When CdSc2S4 [Fd-3m] is calculated with r2SCAN+rVV10, the mass per unit volume is 3.55 g/cm3, the formation energy with respect to competing phases is -22 meV/atom and the energy of cohesion is 4.98 eV per atom.
When Ba<sub>2</sub>SrCoO<sub>4</sub>(O<sub>2</sub>) [P-1, No. 2] is calculated with r2SCAN+U, the mass per unit volume is 5.10 g/cm3 and the formation energy with respect to competing phases is 58 meV/atom.
When Y<sub>3</sub>Al<sub>3</sub>O<sub>8</sub>(CO<sub>3</sub>) [P6<sub>3</sub>/mcm, No. 193] (no spin) is calculated with r²SCAN, the mass per unit volume is 4.62 g/cm3 and the energy of cohesion is 6.53 eV per atom.
We ran r2SCAN+U on Cu<sub>2</sub>MgO<sub>4</sub> [I4<sub>1</sub>/a, No. 88] and found that its mass per unit volume is 5.33 g/cm3 and its formation energy with respect to competing phases is 71 meV/atom.
When AuSbS<sub>2</sub> [P2<sub>1</sub>/c, No. 14] is calculated with r²SCAN, the mass per unit volume is 5.91 g/cm3, the formation energy with respect to competing phases is 21 meV/atom and the energy of cohesion is 3.18 eV per atom.
When MgAl<sub>3</sub>Si<sub>5</sub> [P-43m, No. 215] is calculated with r²SCAN, the mass per unit volume is 2.15 g/cm3, the formation energy with respect to competing phases is 211 meV/atom, the energy of cohesion is 3.80 eV per atom and the DOS at E<sub>F</sub> is 0.42 per eV per atom.
We ran r²SCAN on YZnGe [P6<sub>3</sub>/mmc, No. 194] and found that its mass per unit volume is 6.24 g/cm3, its formation energy with respect to competing phases is -68 meV/atom, its energy of cohesion is 3.93 eV per atom and its DOS at E<sub>F</sub> is 0.18 per eV per atom.
When Y<sub>2</sub>BiTe<sub>3</sub> [P-4m2, No. 115] is calculated with r2SCAN+rVV10, the mass per unit volume is 7.27 g/cm3, the formation energy with respect to competing phases is 102 meV/atom, the energy of cohesion is 4.41 eV per atom and the DOS at E<sub>F</sub> is 0.14 per eV per atom.
When MnNiAl<sub>2</sub> [Fm-3m, No. 225] (no spin) is calculated with r²SCAN, the mass per unit volume is 5.89 g/cm3, the energy of cohesion is 4.08 eV per atom and the DOS at E<sub>F</sub> is 0.53 per eV per atom.
When HfTa8MoGa2 [Cccm] is calculated with r²SCAN, the mass per unit volume is 14.69 g/cm3, the formation energy with respect to competing phases is 161 meV/atom, the energy of cohesion is 6.85 eV per atom and the DOS at E<sub>F</sub> is 0.98 per eV per atom.
We ran r²SCAN on Sc<sub>2</sub>N [R-3m, No. 166] and found that its mass per unit volume is 3.60 g/cm3, its energy of cohesion is 5.70 eV per atom and its DOS at E<sub>F</sub> is 0.744 per eV per atom.
When Cs<sub>2</sub>SbAs [P2<sub>1</sub>2<sub>1</sub>2<sub>1</sub>, No. 19] is calculated with r2SCAN+rVV10, the mass per unit volume is 4.60 g/cm3, the formation energy with respect to competing phases is 26 meV/atom and the energy of cohesion is 2.45 eV per atom.
We ran r²SCAN on Y2Ti3O9 [P21/c] and found that its mass per unit volume is 4.73 g/cm3, its formation energy with respect to competing phases is 73 meV/atom and its energy of cohesion is 6.93 eV per atom.
When RuBeSi [Fdd2, No. 43] is calculated with r²SCAN, the mass per unit volume is 6.87 g/cm3, the formation energy with respect to competing phases is -116 meV/atom and the energy of cohesion is 5.57 eV per atom.
We ran r²SCAN on Ag<sub>2</sub>AlO<sub>2</sub> [P-3m1, No. 164] and found that its mass per unit volume is 7.44 g/cm3, its energy of cohesion is 4.72 eV per atom and its DOS at E<sub>F</sub> is 0.085 per eV per atom.
We ran r²SCAN on Zr2MoN2 [P4/nmm] and found that its mass per unit volume is 7.92 g/cm3, its formation energy with respect to competing phases is 12 meV/atom, its energy of cohesion is 6.87 eV per atom and its DOS at E<sub>F</sub> is 0.28 per eV per atom.